Simulation summary

When neutral V_Pt (site 2 of 3) in La2Pt4GeSi3 (P-4m2) (calculated in a cell of 30 atoms) is calculated with DFT-HSE06, the density of states within about 0.4 eV of the Fermi level is 0.372 states/eV per atom.
When TiReMoS3Se3 (Cm) is calculated with r2SCAN+D3(BJ), the formation energy is -0.94 eV per atom.
When a neutral O vacancy (site 2 of 2) in Ba2LaFe3O9 (P-3m1) (45-atom cell, from the pure elements) is calculated with DFT-HSE06 (remark: doubtful: it includes the strain energy of another functional's geometry), the formation energy is 0.22 eV.
When neutral V_Hf in Hf2Zr2NbS10 (P-3m1) (calculated in a cell of 45 atoms) is calculated with rVV10 (remark: doubtful: the cells may differ in a second way, such as a distortion that only some of them made, so their differences needn't come from the stated change), the density of states within about 0.4 eV of the Fermi level is 0.178 states/eV per atom.
When a (010) slab of Cr2O3 (thickness t ≈ 8 Å) is calculated with DFT-HSE06 (remark: not the ground state), the net magnetic moment is 1.20 μB per atom.
When a NiSiO3(0 0 1) slab (C2/c) (4.9 Å thick film) is calculated with r2SCAN+rVV10 (remark: doubtful: the cells may differ in a second way, such as a distortion that only some of them made, so their differences needn't come from the stated change), the electron affinity is 5.17 eV.
Measurements on ZnGeN2 (Pna21) find a band gap of 3.4 eV (direct). When ZnGeN2 (I-42d) is calculated with SOGGA, the computed band gap is 1.62 eV.
We ran vdW-DF3-opt2 on In_Cd (next to 4 Te) in Cd4ZnSeTe4 (I-4m2) (substituted fraction x = 1/20) (remark: doubtful: it includes the strain energy of another functional's geometry) and found that its substitution energy is 0.73 eV.